HSE06 predicts that Ag₂PbS₂ (space group P3̄m1) has a calculated band gap of 1.10 eV.
r2SCAN+rVV10 gives RbNaTi2O5 (space group Cm) a bulk modulus of 67 GPa.
r2SCAN gives Er₃Ni₂Al₂Si₂ (space group Amm2) (remark: 4f moments left out) a net moment of 0.00 μB per atom.
PBE gives GdHS (space group P-6m2) a net moment of 0.00 μB per atom.